## AlFe3 in Fm-3m, under biaxial strain of -1% in the (111) plane
LDA results
remark: doubtful
MCA energy (positive for easy-axis anisotropy): -0.006 meV/atom
magnetocrystalline anisotropy energy density (positive for an easy axis): -0.092 MJ/m³
orbital magnetic moment μL of the most magnetic species: 0.017 μ_B
E_strain: 3.303 meV/atom
average in-plane stress (tensile positive): -5.521 GPa
experiment: unstrained AlFe3 (D03, Fm-3m): magnetic anisotropy constant -0.008 MJ/m³ (300 K, ordered)